DFT results

Compound & Method & Remark & Energy of the defect at the boundary minus that of the same defect in bulk WSi2 [eV] \\
\hline
diffusion of the Si self-interstitial along the (211) twin boundary in C11b WSi2 & r2SCAN & not checked against measurements & -4.50 \\